{"compound": "gallium nitride (GaN)", "system": "Fe-F pair (Fe_{Ga}–F_{i}), net spin 3 μB at charge +1 and 4 μB at charge 0, in a metastable form at charge +1", "method": "DD-r2SCAN + one-dimensional multiphonon theory with HSE06 coupling", "remark": "the same atoms are lower as another defect; the pair isn't bound at some charges; from an extrapolated curve; near or past the s-wave limit, so it only shows fast capture; such values missed their lab check badly, and real capture can be far faster", "direct non-radiative multiphonon capture cross-section for holes at room temperature, defect initially in charge state 0 [cm²]": 9.5e-14}
{"compound": "sapphire (alumina)", "system": "As dopant on an Al site (As_{Al}), net spin 0 μB at charge +2 and 1 μB at charge +1", "method": "r2SCAN + one-dimensional multiphonon theory with HSE06 coupling", "remark": "one charge is never the lowest (negative U); such values missed their lab check badly, and real capture can be far faster", "direct non-radiative multiphonon capture cross-section for holes at room temperature, defect initially in charge state +1 [cm²]": 6.6e-20}
{"compound": "4H-silicon carbide", "space_group": "P6_3mc", "system": "As dopant on a Si site next to a vanadium dopant on a Si site, on the hexagonal site of Si and the quasi-cubic site of Si, net spin 0 μB at charge +2 and 1 μB at charge +1", "method": "HISS + one-dimensional multiphonon theory with HSE06 coupling", "remark": "the pair isn't bound at some charges; other routes probably dominate; such values missed their lab check badly, and real capture can be far faster", "direct non-radiative multiphonon capture cross-section for holes at room temperature, defect initially in charge state +1 [cm²]": 3e-20}
{"compound": "silicon (Si)", "system": "Sn-C pair (Sn_{Si}–C_{i}), net spin 0 μB at charge 0 and 1 μB at charge -1", "method": "DD-r2SCAN + one-dimensional multiphonon theory with HSE06 coupling", "remark": "such values missed their lab check badly, and real capture can be far faster", "direct MPE electron capture cross section at room temperature (initial charge 0) [cm²]": 4.1e-14}
{"compound": "wurtzite AlN", "space_group": "P63mc", "system": "Sr on Al's site, net spin 1 μB at charge 0 and 0 μB at charge -1", "method": "HISS + one-dimensional multiphonon theory with HSE06 coupling", "remark": "from an extrapolated curve; depends on where the coupling is taken; such values missed their lab check badly, and real capture can be far faster", "direct non-radiative multiphonon capture cross-section for holes at room temperature, defect initially in charge state -1 [cm²]": 2.2e-15}
{"compound": "monoclinic hafnium oxide", "system": "W interstitial (W_{i}), net spin 1 μB at charge -3 and 0 μB at charge -4", "method": "HISS + one-dimensional multiphonon theory with HSE06 coupling", "remark": "one charge is never the lowest (negative U); the repulsion is overstated; such values missed their lab check badly, and real capture can be far faster", "direct MPE electron capture cross section at room temperature (initial charge -3) [cm²]": 6.4e-23}
{"compound": "HfZrO4", "space_group": "Pc", "system": "Fe on Hf's site, net spin 6 μB at charge 0 and 5 μB at charge -1", "method": "HISS + one-dimensional multiphonon theory with HSE06 coupling", "remark": "the same atoms are lower as another defect; the spin is unsure; the host also self-traps holes; near or past the s-wave limit, so it only shows fast capture; such values missed their lab check badly, and real capture can be far faster", "direct non-radiative multiphonon capture cross-section for holes at room temperature, defect initially in charge state -1 [cm²]": 4.7e-13}
{"compound": "magnesium oxide (MgO)", "system": "H interstitial (H_{i}), net spin 1 μB at charge 0 and 0 μB at charge -1", "method": "DD-r2SCAN + one-dimensional multiphonon theory with HSE06 coupling", "remark": "one charge is never the lowest (negative U); such values missed their lab check badly, and real capture can be far faster", "direct MPE electron capture cross section at room temperature (initial charge 0) [cm²]": 4e-15}
{"compound": "zinc oxide (ZnO)", "system": "Cu-vacancy pair (Cu_{Zn}–Vac_{Zn}), net spin 2 μB at charge -1 and 1 μB at charge -2, in a metastable form at charge -1", "method": "HSE06 + one-dimensional multiphonon theory", "remark": "the carrier changes its orbital on the way; from an extrapolated curve; such values missed their lab check badly, and real capture can be far faster", "direct non-radiative multiphonon capture cross-section for holes at room temperature, defect initially in charge state -2 [cm²]": 1.3e-14, "direct non-radiative multiphonon capture cross-section for holes at 150 K, defect initially in charge state -2 [cm²]": 1.2e-14, "direct non-radiative multiphonon capture cross-section for holes at 450 K, defect initially in charge state -2 [cm²]": 1.7e-14, "hole trapping coefficient at room temperature via direct multiphonon emission, trap charge state -2 prior to capture [cm³/s]": 1.2e-07, "thermal activation energy of σp near 300 K, hole capture by the defect in charge state -2 [eV]": 0.01}
{"compound": "beta-silicon nitride", "space_group": "P6_3/m", "system": "Al-O pair (Al_{Si}–O_{N}), on the N site with 3 Si neighbours at a mean 1.73 Å, net spin 1 μB at charge -1 and 0 μB at charge -2", "method": "DD-r2SCAN + one-dimensional multiphonon theory with HSE06 coupling", "remark": "one charge is never the lowest (negative U); the pair isn't bound at some charges; such values missed their lab check badly, and real capture can be far faster", "direct MPE electron capture cross section at room temperature (initial charge -1) [cm²]": 2e-19}
{"compound": "monoclinic zirconia", "system": "Pt dopant on a Zr site (Pt_{Zr}), net spin 2 μB at charge +2 and 1 μB at charge +1", "method": "DD-r2SCAN + one-dimensional multiphonon theory with HSE06 coupling", "remark": "the same atoms are lower as another defect; the carrier changes its orbital on the way; the host also self-traps holes; from an extrapolated curve; other routes probably dominate; such values missed their lab check badly, and real capture can be far faster", "direct non-radiative multiphonon capture cross-section for holes at room temperature, defect initially in charge state +1 [cm²]": 3.7e-19}
{"compound": "indium phosphide (InP)", "system": "Rh dopant on an In site (Rh_{In}), net spin 2 μB at charge 0 and 3 μB at charge -1", "method": "HISS + one-dimensional multiphonon theory with HSE06 coupling", "remark": "the spin is unsure; from an extrapolated curve; other routes probably dominate; such values missed their lab check badly, and real capture can be far faster", "direct non-radiative multiphonon capture cross-section for holes at room temperature, defect initially in charge state -1 [cm²]": 9.6e-18}
{"compound": "bixbyite In2O3", "space_group": "Ia-3", "system": "Tc on In's site, on the In site with 6 O neighbours at a mean 2.19 Å, net spin 2 μB at charge +2 and 3 μB at charge +1, in a metastable form at charge +1", "method": "DD-r2SCAN + one-dimensional multiphonon theory with HSE06 coupling", "remark": "the host also self-traps holes; the repulsion is overstated; such values missed their lab check badly, and real capture can be far faster", "direct non-radiative multiphonon capture cross-section for holes at room temperature, defect initially in charge state +1 [cm²]": 1.6e-22}
{"compound": "alpha-quartz silica", "space_group": "P3_221", "system": "Mg-Li pair (Mg_{Si}–Li_{i}), net spin 1 μB at charge +2 and 2 μB at charge +1, in a metastable form at charge +1", "method": "DD-r2SCAN + one-dimensional multiphonon theory with HSE06 coupling", "remark": "it has rearranged away from the named sites; the same atoms are lower as another defect; a lower electronic state was found; one vibration describes it poorly; the carrier changes its orbital on the way; from an extrapolated curve; other routes probably dominate; such values missed their lab check badly, and real capture can be far faster", "direct MPE electron capture cross section at room temperature (initial charge +2) [cm²]": 3.5e-18}
{"compound": "tetragonal strontium titanate", "space_group": "I4/mcm", "system": "Ti vacancy defect (Vac_{Ti}), net spin 1 μB at charge -1 and 0 μB at charge -2, in a metastable form at charge -1", "method": "HSE06 + one-dimensional multiphonon theory", "remark": "one charge is never the lowest (negative U); depends on the cell's size; may include a distortion of the host itself; from an extrapolated curve; other routes probably dominate; such values missed their lab check badly, and real capture can be far faster", "direct non-radiative multiphonon capture cross-section for holes at room temperature, defect initially in charge state -2 [cm²]": 4e-16, "direct non-radiative multiphonon capture cross-section for holes at 150 K, defect initially in charge state -2 [cm²]": 5e-17, "direct non-radiative multiphonon capture cross-section for holes at 450 K, defect initially in charge state -2 [cm²]": 1.2e-15, "hole trapping coefficient at room temperature via direct multiphonon emission, trap charge state -2 prior to capture [cm³/s]": 2.6e-09, "thermal activation energy of σp near 300 K, hole capture by the defect in charge state -2 [eV]": 0.08}